## BiTcNbLi (F$\bar{4}$3m, cubic), temperature: 300, bands: hse06, carriers: holes, doping: 19
AMSET without the carriers' screening of phonons (r²SCAN's bands fitted to HSE06's, with spin-orbit coupling) results
Seebeck coefficient calculated with AMSET at 300 K and a hole concentration of 10¹⁹ cm⁻³: 297 μV K⁻¹
maximum p-type power factor at 300 K from AMSET: 42.2 μW/(cm K²)
p-type PF_max (AMSET, best axis, 300 K): 42.2 μW/(cm K²)
AMSET p-type PF_best/PF_worst at 300 K and the optimal doping for the best axis: 1.0
dimensionless figure of merit at 300 K, optimized over hole concentration, for an assumed phonon thermal conductivity: 0.67

## Mg13HgSi7 (R3), temperature: 300, bands: hse06, carriers: holes, doping: 19
AMSET without the carriers' screening of phonons (r²SCAN's bands fitted to HSE06's, with spin-orbit coupling) results
Seebeck coefficient calculated with AMSET at 300 K and a hole concentration of 10¹⁹ cm⁻³: 325 μV K⁻¹
maximum p-type power factor at 300 K from AMSET: 39.4 μW/(cm K²)
p-type PF_max (AMSET, best axis, 300 K): 39.6 μW/(cm K²)
AMSET p-type PF_best/PF_worst at 300 K and the optimal doping for the best axis: 1.0
dimensionless figure of merit at 300 K, optimized over hole concentration, for an assumed phonon thermal conductivity: 0.71

## TiCdAg$_{2}$Te$_{4}$ (I$\bar{4}$2m, tetragonal), temperature: 300, bands: hse06, carriers: holes, doping: 19
AMSET without the carriers' screening of phonons (r²SCAN's bands fitted to HSE06's, with spin-orbit coupling) results
Seebeck coefficient calculated with AMSET at 300 K and a hole concentration of 10¹⁹ cm⁻³: 351 μV K⁻¹
maximum p-type power factor at 300 K from AMSET: 9.2 μW/(cm K²)
p-type PF_max (AMSET, best axis, 300 K): 13.7 μW/(cm K²)
AMSET p-type PF_best/PF_worst at 300 K and the optimal doping for the best axis: 82.7
dimensionless figure of merit at 300 K, optimized over hole concentration, for an assumed phonon thermal conductivity: 0.23

## AgSe (Pbca), temperature: 300, bands: hse06, carriers: holes, doping: 19
AMSET without the carriers' screening of phonons (r²SCAN's bands fitted to HSE06's, with spin-orbit coupling) results
Seebeck coefficient calculated with AMSET at 300 K and a hole concentration of 10¹⁹ cm⁻³: 347 μV K⁻¹
maximum p-type power factor at 300 K from AMSET: 7.2 μW/(cm K²)
p-type PF_max (AMSET, best axis, 300 K): 9.0 μW/(cm K²)
AMSET p-type PF_best/PF_worst at 300 K and the optimal doping for the best axis: 1.5
dimensionless figure of merit at 300 K, optimized over hole concentration, for an assumed phonon thermal conductivity: 0.18

## TaAg$_{3}$Te$_{4}$ (P$\bar{4}$3m, cubic), temperature: 300, bands: hse06, carriers: holes, doping: 19
AMSET without the carriers' screening of phonons (r²SCAN's bands fitted to HSE06's, with spin-orbit coupling) results
Seebeck coefficient calculated with AMSET at 300 K and a hole concentration of 10¹⁹ cm⁻³: 276 μV K⁻¹
maximum p-type power factor at 300 K from AMSET: 14.0 μW/(cm K²)
p-type PF_max (AMSET, best axis, 300 K): 14.0 μW/(cm K²)
AMSET p-type PF_best/PF_worst at 300 K and the optimal doping for the best axis: 1.0
dimensionless figure of merit at 300 K, optimized over hole concentration, for an assumed phonon thermal conductivity: 0.34

## CdAs (Pbca, orthorhombic), temperature: 300, bands: hse06, carriers: holes, doping: 19
AMSET without the carriers' screening of phonons (r²SCAN's bands fitted to HSE06's, with spin-orbit coupling) results
Seebeck coefficient calculated with AMSET at 300 K and a hole concentration of 10¹⁹ cm⁻³: 257 μV K⁻¹
maximum p-type power factor at 300 K from AMSET: 15.0 μW/(cm K²)
p-type PF_max (AMSET, best axis, 300 K): 19.8 μW/(cm K²)
AMSET p-type PF_best/PF_worst at 300 K and the optimal doping for the best axis: 1.8
dimensionless figure of merit at 300 K, optimized over hole concentration, for an assumed phonon thermal conductivity: 0.32

## rock-salt barium monoselenide, temperature: 300, bands: hse06, carriers: holes, doping: 19
AMSET (r²SCAN's bands fitted to HSE06's, with spin-orbit coupling) results
Seebeck coefficient calculated with AMSET at 300 K and a hole concentration of 10¹⁹ cm⁻³: 311 μV K⁻¹
maximum p-type power factor at 300 K from AMSET: 11.1 μW/(cm K²)
p-type PF_max (AMSET, best axis, 300 K): 11.1 μW/(cm K²)
AMSET p-type PF_best/PF_worst at 300 K and the optimal doping for the best axis: 1.0
dimensionless figure of merit at 300 K, optimized over hole concentration, for an assumed phonon thermal conductivity: 0.26

## Te5Se (P2/c), temperature: 300, bands: hse06, carriers: holes, doping: 19
AMSET without the carriers' screening of phonons (r²SCAN's bands fitted to HSE06's, with spin-orbit coupling) results
Seebeck coefficient calculated with AMSET at 300 K and a hole concentration of 10¹⁹ cm⁻³: 411 μV K⁻¹

## Cu$_{4}$GeO$_{4}$ (I$\bar{4}$m2, tetragonal), temperature: 300, bands: hse06, carriers: holes, doping: 19
AMSET without the carriers' screening of phonons (r²SCAN's bands fitted to HSE06's, with spin-orbit coupling) results
Seebeck coefficient calculated with AMSET at 300 K and a hole concentration of 10¹⁹ cm⁻³: 351 μV K⁻¹
maximum p-type power factor at 300 K from AMSET: 2.6 μW/(cm K²)
p-type PF_max (AMSET, best axis, 300 K): 3.2 μW/(cm K²)
AMSET p-type PF_best/PF_worst at 300 K and the optimal doping for the best axis: 2.2
dimensionless figure of merit at 300 K, optimized over hole concentration, for an assumed phonon thermal conductivity: 0.07

## half-Heusler LuPdSb (F-43m), temperature: 300, bands: hse06, carriers: holes, doping: 19
AMSET without the carriers' screening of phonons (r²SCAN's bands fitted to HSE06's, with spin-orbit coupling) results
Seebeck coefficient calculated with AMSET at 300 K and a hole concentration of 10¹⁹ cm⁻³: 179 μV K⁻¹
maximum p-type power factor at 300 K from AMSET: 25.3 μW/(cm K²)
p-type PF_max (AMSET, best axis, 300 K): 25.3 μW/(cm K²)
AMSET p-type PF_best/PF_worst at 300 K and the optimal doping for the best axis: 1.0
dimensionless figure of merit at 300 K, optimized over hole concentration, for an assumed phonon thermal conductivity: 0.51

## Te$_{2}$Se (P2$_{1}$/c, monoclinic), temperature: 300, bands: hse06, carriers: holes, doping: 19
AMSET without the carriers' screening of phonons (r²SCAN's bands fitted to HSE06's, with spin-orbit coupling) results
Seebeck coefficient calculated with AMSET at 300 K and a hole concentration of 10¹⁹ cm⁻³: 327 μV K⁻¹
maximum p-type power factor at 300 K from AMSET: 10.4 μW/(cm K²)
p-type PF_max (AMSET, best axis, 300 K): 18.7 μW/(cm K²)
AMSET p-type PF_best/PF_worst at 300 K and the optimal doping for the best axis: 30.1
dimensionless figure of merit at 300 K, optimized over hole concentration, for an assumed phonon thermal conductivity: 0.25

## Bi$_{2}$Sn$_{3}$Au$_{3}$Pt$_{2}$Sc$_{5}$ (Imm2, orthorhombic), temperature: 300, bands: hse06, carriers: holes, doping: 19
AMSET without the carriers' screening of phonons (r²SCAN's bands fitted to HSE06's, with spin-orbit coupling) results
Seebeck coefficient calculated with AMSET at 300 K and a hole concentration of 10¹⁹ cm⁻³: 278 μV K⁻¹
maximum p-type power factor at 300 K from AMSET: 50.7 μW/(cm K²)
p-type PF_max (AMSET, best axis, 300 K): 52.4 μW/(cm K²)
AMSET p-type PF_best/PF_worst at 300 K and the optimal doping for the best axis: 1.1
dimensionless figure of merit at 300 K, optimized over hole concentration, for an assumed phonon thermal conductivity: 0.86

## BePo (P63mc), temperature: 300, bands: hse06, carriers: holes, doping: 19
AMSET (r²SCAN's bands fitted to HSE06's, with spin-orbit coupling) results
Seebeck coefficient calculated with AMSET at 300 K and a hole concentration of 10¹⁹ cm⁻³: 155 μV K⁻¹
maximum p-type power factor at 300 K from AMSET: 11.8 μW/(cm K²)
p-type PF_max (AMSET, best axis, 300 K): 15.2 μW/(cm K²)
AMSET p-type PF_best/PF_worst at 300 K and the optimal doping for the best axis: 1.1
dimensionless figure of merit at 300 K, optimized over hole concentration, for an assumed phonon thermal conductivity: 0.22

## Bi$_{4}$Au$_{3}$ThLaBa (Cc, monoclinic), temperature: 300, bands: hse06, carriers: holes, doping: 19
AMSET without the carriers' screening of phonons (r²SCAN's bands fitted to HSE06's, with spin-orbit coupling) results
Seebeck coefficient calculated with AMSET at 300 K and a hole concentration of 10¹⁹ cm⁻³: 324 μV K⁻¹
maximum p-type power factor at 300 K from AMSET: 29.3 μW/(cm K²)
p-type PF_max (AMSET, best axis, 300 K): 32.4 μW/(cm K²)
AMSET p-type PF_best/PF_worst at 300 K and the optimal doping for the best axis: 1.3
dimensionless figure of merit at 300 K, optimized over hole concentration, for an assumed phonon thermal conductivity: 0.57

## Sb$_{2}$Te$_{2}$S (R3m, rhombohedral), temperature: 300, bands: hse06, carriers: holes, doping: 19
AMSET without the carriers' screening of phonons (r²SCAN's bands fitted to HSE06's, with spin-orbit coupling) results
Seebeck coefficient calculated with AMSET at 300 K and a hole concentration of 10¹⁹ cm⁻³: 224 μV K⁻¹
maximum p-type power factor at 300 K from AMSET: 10.2 μW/(cm K²)
p-type PF_max (AMSET, best axis, 300 K): 13.2 μW/(cm K²)
AMSET p-type PF_best/PF_worst at 300 K and the optimal doping for the best axis: 3.3
dimensionless figure of merit at 300 K, optimized over hole concentration, for an assumed phonon thermal conductivity: 0.23

## alpha-SnS (Pnma), temperature: 300, bands: hse06, carriers: holes, doping: 19
AMSET without the carriers' screening of phonons (r²SCAN's bands fitted to HSE06's, with spin-orbit coupling) results
Seebeck coefficient calculated with AMSET at 300 K and a hole concentration of 10¹⁹ cm⁻³: 283 μV K⁻¹
maximum p-type power factor at 300 K from AMSET: 8.6 μW/(cm K²)
p-type PF_max (AMSET, best axis, 300 K): 16.2 μW/(cm K²)
AMSET p-type PF_best/PF_worst at 300 K and the optimal doping for the best axis: 12.2
dimensionless figure of merit at 300 K, optimized over hole concentration, for an assumed phonon thermal conductivity: 0.21

## TaNaSe$_{2}$ (P6$_{3}$/mmc, hexagonal), temperature: 300, bands: hse06, carriers: holes, doping: 19
AMSET without the carriers' screening of phonons (r²SCAN's bands fitted to HSE06's, with spin-orbit coupling) results
Seebeck coefficient calculated with AMSET at 300 K and a hole concentration of 10¹⁹ cm⁻³: 312 μV K⁻¹
maximum p-type power factor at 300 K from AMSET: 24.5 μW/(cm K²)
p-type PF_max (AMSET, best axis, 300 K): 33.1 μW/(cm K²)
AMSET p-type PF_best/PF_worst at 300 K and the optimal doping for the best axis: 4.2
dimensionless figure of merit at 300 K, optimized over hole concentration, for an assumed phonon thermal conductivity: 0.54

## cadmium diarsenide (CdAs$_{2}$) (P4$_{1}$2$_{1}$2, tetragonal), temperature: 300, bands: hse06, carriers: holes, doping: 19
AMSET without the carriers' screening of phonons (r²SCAN's bands fitted to HSE06's, with spin-orbit coupling) results
Seebeck coefficient calculated with AMSET at 300 K and a hole concentration of 10¹⁹ cm⁻³: 376 μV K⁻¹
maximum p-type power factor at 300 K from AMSET: 18.9 μW/(cm K²)
p-type PF_max (AMSET, best axis, 300 K): 25.6 μW/(cm K²)
AMSET p-type PF_best/PF_worst at 300 K and the optimal doping for the best axis: 1.7
dimensionless figure of merit at 300 K, optimized over hole concentration, for an assumed phonon thermal conductivity: 0.46